DFT results

| compound | symmetry | system | functional | remark | result |
|---|---|---|---|---|---|
| Mg4CdZnO6 | P-3m1 | -0.8% uniaxial strain along [0001] | hybrid DFT (HSE06) | - | calculated minimum direct band gap 3.929 eV |
| BaCu2Al3 | #191 | - | DFT-PBEsol | - | ρλ figure of merit for basal-plane transport 15.62 10⁻¹⁶ Ω m²; bulk resistivity × MFP, c direction 13.63 10⁻¹⁶ Ω m²; Voigt-Reuss-Hill Poisson ratio ν_VRH 0.257; polycrystalline longitudinal elastic wave velocity v_l 5.145 km/s; isotropic aggregate V_S 2.942 km/s; Debye temperature from elastic constants 366.6 K |
| ScZrGa | #107 | - | DFT-PBEsol | - | volume 19.9 Å3/atom |
| Zn3Mg2STe4 | #160 | on the lattice of Cd3Mg2STe4 | r2SCANh | - | calculated band gap 1.26 eV |
| RbLi2TeF | #123 | - | WC | - | volume 22.9 Å3/atom |
| NaLi3Te2 | #115 | - | PBEsol+D3 | - | Hill-averaged shear modulus G_H 14.22 GPa; VRH Young's modulus 36.08 GPa; second-order elastic constant C11 48.48 GPa; second-order elastic constant C12 13.64 GPa; second-order elastic constant C13 16.16 GPa |
| Sc2CdGa3 | #156 | - | DFT (r2SCAN) | - | electron-phonon resistivity at 300 K 50.8 μΩ cm |
| Ca2V2O7 | #2 | - | PET-OMat-S (machine-learned potential) | - | volume 13.8 Å3/atom |
| Sb4Se4ICl3 | #8 | - | r2SCAN+D3(BJ) | - | calculated band gap 0.87 eV |
| La2TeSeO6F2 | #1 | - | DFT (r2SCAN) | doubtful | electron effective mass m* 2.35 m_e |
| ZnSnF6 | R-3 | - | HSE06+BSE | - | ground-state direct-exciton binding energy 1.208 eV; n_BSE(589 nm) 1.553 |
| Ti2SSe3 | #6 | -1.5% uniaxial strain along [100] | r2SCAN+D3(BJ) | - | calculated band gap 0.00 eV |